DFT results

trigonal lithium silver vanadium fluoride LiAgVF6 (P312), fixed NaLiVF6 cell by OFR2 → magnetization M 0.11 Bohr magnetons per atom